{"formula": "amorphous Si89B11 at 2.244 g/cm³", "xc": "r2SCAN+rVV10", "remark": "a learned potential made the glass; this method failed its lab check; its conductivities tend to be low", "κAF(100 K) [W/(m·K)]": 0.459, "κAF(150 K) [W/(m·K)]": 0.605, "κAF(200 K) [W/(m·K)]": 0.687, "κAF(250 K) [W/(m·K)]": 0.735, "κAF(400 K) [W/(m·K)]": 0.797, "κAF(500 K) [W/(m·K)]": 0.814}
{"formula": "amorphous Si62Al22Ca16 oxide", "xc": "r2SCAN+rVV10", "remark": "a learned potential made the glass; this method failed its lab check; its conductivities tend to be low", "κAF(600 K) [W/(m·K)]": 1.11}